Simulation summary

Na2Au [I4/mcm], (101) surface, 4.3 Å film; DFT (LDA); E_vac − E_F 3.06 eV
HgCd5S6 [Cm, No. 8]; DFT (r2SCAN); a-axis length 7.216 angstrom; b-axis length 12.50 angstrom; length of lattice vector c 7.216 angstrom; volumetric mass density 5.168 g cm⁻³; mean nearest-neighbour distance 2.548 angstrom; conventional unit-cell parameter β 109.5 deg
InAlAsSb [R3m], Mg substituting for In, 1 in 7; DFT-PBE; a-axis length 4.376 angstrom; average nearest-neighbor distance at the 4-coordinate dopant site 2.680 angstrom; ΔV/V (per-atom volumes) -0.938 %
α-titanous chloride [R-3, No. 148]; SevenNet-l3i5 (machine-learned potential) (remark: doubtful: it includes the strain energy of another functional's geometry); formation energy per atom -1.62 eV atom⁻¹ [experimental value: formation enthalpy -691 kJ/mol (α, BiI3 type)]
HfTiCN [R3m, No. 160], B_C center, sublattice concentration 1/7; RPBE; near-Fermi-level density of states (DOS, window half-width ≈ 0.4 eV) 0.280 states/eV per atom
ZnCdMg2O4 [P4/mmm, No. 123], Cl_O center (next to 2 Cd and 4 Mg), sublattice concentration 1/16; r2SCAN+D3(BJ)-ATM; energy of substitution 4.52 eV
ordered W0.25Mo0.75Te2 [P-6m2, No. 187], neutral v_Te center (site 4 of 4), 36-atom simulation cell; HSE06@PBE; computed width of the largest electronic gap close to E_F 0.979 eV; computed highest occupied to lowest unoccupied eigenvalue gap 0.979 eV; total spin moment per cell 2 μ_B; highest spin moment of any atom 0.595 μ_B
ZrSe3 [P21/m], sheet, 1 layer; optB86b-vdW; CBM depth below vacuum 5.08 eV
(010)-oriented Bi3SbSe2Te4 surface [Cm, No. 8], 6.4 Å slab; DFT-PBEsol; CBM depth below vacuum 4.71 eV
Cd5STe4 [Cm]; PET-MAD-S 1.6 (machine-learned potential); V/N 33.1 A^3/atom
AlInS3 [R-3, No. 148], Cd_In center, Cd doping level: 25%; DFT-PBEsol; computed width of the largest electronic gap close to E_F 1.254 eV; computed highest occupied to lowest unoccupied eigenvalue gap 0.000 eV
(11-20)-oriented ordered Ga0.75Al0.25N surface [P3m1, No. 156], 6.4 Å slab; DFT-PBEsol; computed band gap 1.89 eV [experimental value: Ga0.75Al0.25N (alloy): optical gap 4.2 eV (film, nanostructure, 10 K, approximate absorption edge, waveguide layer in GaN quantum dot heterostructure, photoluminescence excitation)]
Ti2Ag [I4/mmm], (110) surface, 10.4 Å film; DFT-PBEsol; E_vac − E_F 3.91 eV
Ta2Hf2ZrN5 [Imm2, No. 44]; DFT (r2SCAN); near-Fermi-level density of states (DOS, window half-width ≈ 0.4 eV) 0.358 states/eV per atom
ordered In0.4Ga0.6Sb [Imm2, No. 44]; DFT (r2SCAN); a-axis length 4.457 angstrom; b-axis length 22.33 angstrom; length of lattice vector c 6.289 angstrom; volumetric mass density 5.560 g cm⁻³; mean nearest-neighbour distance 2.689 angstrom; shortest interatomic distance 2.656 angstrom
PtNiGe [Pmmn], (100) surface, 4.2 Å film; DFT (r2SCAN); E_vac − E_F 4.91 eV
nickelous oxide (NiO) [Fm-3m, No. 225], (001) surface, 10.2 Å slab; DFT-PBE (remark: not the ground state; doubtful); near-Fermi-level density of states (DOS, window half-width ≈ 0.2 eV) 0.743 states/eV per atom; electron spin polarization in an energy window around E_F -20.12 %; highest spin moment of any atom 1.148 μ_B
(10-10)-oriented SnAuY surface [P6_3mc, No. 186], 4.1 Å slab; DFT (r2SCAN) (remark: doubtful: it includes the strain energy of another functional's geometry); γ_surf 1.27 J/m2
ordered Zr0.25Ti0.75N [Pm-3m, No. 221], neutral v_Zr center, 32-atom simulation cell; AM05; near-Fermi-level density of states (DOS, window half-width ≈ 0.4 eV) 0.397 states/eV per atom
ordered CsCl0.5Br0.5 [P4/mmm, No. 123], neutral Cl_Br center, 32-atom simulation cell; DFT (r2SCAN); mean radial shift ⟨Δr⟩ of the defect's first neighbours (negative if inward) -0.044 angstrom; maximum displacement of a host atom from its unrelaxed position 0.045 angstrom
tungsten(IV) telluride (WTe2), 2D slab, in-plane strain ε_xx = ε_yy = +1%; DFT (LDA); CBM depth below vacuum 3.87 eV
Nb2TaCN2 [Immm, No. 71]; DFT-PBE; V/N 11.0 A^3/atom
(11-20)-oriented β-moly disilicide surface [P6_222, No. 180], 3.8 Å slab; hybrid DFT (HSE06); computed band gap 0.00 eV
PtPdSi2 [Pmc21]; DFT-PBE; V/N 15.2 A^3/atom
Sn2TiSiO8 [C2/m, No. 12]; DFT-PBEsol; directionally averaged hole effective mass (harmonic mean) 1.622 m_e
akimotoite (MgSiO3) [R-3], (11-20) surface, 9.4 Å film; HSEsol; computed band gap 5.49 eV [experimental value: bulk MgSiO3 (enstatite, Pbca): band gap 8.8 eV (300 K, normal-incidence specular reflectance)]
(100)-oriented O'3-sodium nickel dioxide surface [C2/m, No. 12], 5.0 Å slab; DFT-PBEsol (remark: doubtful: the cells may differ in a second way, such as a distortion that only some of them made, so their differences needn't come from the stated change); highest spin moment of any atom 0.616 μ_B
(001)-oriented α-cristobalite silicon(IV) oxide surface, 7.1 Å slab; hybrid DFT (HSE06); CBM depth below vacuum 4.07 eV [experimental value: SiO2 (amorphous): electron affinity 0.9 eV (300 K, approximate)]
sodium monosulfide (Na2S) [Pnma, No. 62], (010) surface, 8.6 Å slab; DFT (LDA); ionisation energy 4.19 eV
GeP [C2/m]; PBE+D3(BJ) (remark: doubtful); m_e* 0.26 m_e
MoW3S4Se4 [Pmm2, No. 25], neutral W_S center (next to 1 Mo and 2 W), 24-atom simulation cell; rev-vdW-DF2; total spin moment per cell 2.001 μ_B; highest spin moment of any atom 1.229 μ_B
(110)-oriented rock-salt titanium(III) nitride surface, 10.4 Å slab; DFT-PBEsol; mean nearest-neighbour distance 2.043 angstrom; geometric slab thickness excluding atomic radii 8.863 angstrom; shortest interatomic distance 1.975 angstrom